{"formula": "monoclinic Zn7S3Te3Se", "sg": "#8", "xc": "DFT (PBEsol)", "heat of formation [eV per atom]": -0.57}